Computed values

According to DFT-PBEsol, 4-atom Sb cluster on the unpassivated (001) surface of β-Mo₂N-type tetragonal W₂N (most stable three-dimensional or standing geometry) (remark: the surface is metastable, as it has a lower form) has a shortest Sb-Sb distance in the cluster of 2.62 Å, a shortest interatomic distance to W in the surface of 2.82 Å, a sum of the Bader charges of the cluster atoms of -0.62 e, a ms of the cluster (Hirshfeld, net) of 0.0 μ_B and an adhesion energy relative to the free cluster frozen in its supported geometry (positive = bound) of 8.39 eV. According to r2SCAN+rVV10, the clean α-Al₂O₃(0001) surface with an adsorbed Sb_6 cluster (most stable three-dimensional or standing geometry) has a shortest Sb-Sb distance in the cluster of 2.80 Å, a shortest interatomic distance to O in the surface of 2.14 Å, a sum of the Bader charges of the cluster atoms of 0.02 e, a ms of the cluster (Hirshfeld, net) of 0.0 μ_B and an adhesion energy relative to the free cluster frozen in its supported geometry (positive = bound) of 2.65 eV.